Computed values

According to PBEsol, randomly placed Al atoms on Ni sites in NiAl3 (space group Pnma) (6.2 defects per 100 lattice sites, i.e. 25% of the Ni sublattice) (remark: many defects may have changed form on relaxing; a cell changed shape, which a film might not allow) has a typical Ni–Ni nearest-neighbor distance of 3.75 Å, a typical separation of Ni from its nearest Al neighbour of 2.40 Å and a typical Al–Al nearest-neighbor distance of 2.68 Å.

At the PBEsol level, randomly placed Al atoms on Ni sites in Al3Ni2 (space group P-3m1) (3.0 defects per 100 lattice sites, i.e. 8% of the Ni sublattice) shows a typical Ni–Ni nearest-neighbor distance of 2.72 Å, a typical separation of Ni from its nearest Al neighbour of 2.41 Å and a typical Al–Al nearest-neighbor distance of 2.68 Å.

According to PBEsol, randomly placed Al atoms on Ni sites in nickel monoaluminide (NiAl) (space group Pm-3m) (2.8 defects per 100 lattice sites, i.e. 6% of the Ni sublattice) has a typical Ni–Ni nearest-neighbor distance of 2.83 Å, a typical separation of Ni from its nearest Al neighbour of 2.45 Å and a typical Al–Al nearest-neighbor distance of 2.78 Å.

According to PBEsol, antisite disorder in nickel disilicide (NiSi2) (space group Fm-3m) (S_LRO = 0.89, versus 1 for the ordered crystal and 0 for random site occupancy) has a typical Ni–Ni nearest-neighbor distance of 3.71 Å, a typical separation of Ni from its nearest Si neighbour of 2.31 Å and a typical Si–Si nearest-neighbor distance of 2.63 Å.